First-principles data

r2SCAN+rVV10 predicts that Ge2TeS2 (Cc) (at 600 K) has a lattice thermal conductivity along the a axis of 0.42 W/(m K), a lattice thermal conductivity κ_l in the b direction of 0.49 W/(m K) and a lattice part of the thermal conductivity along c of 0.38 W/(m K).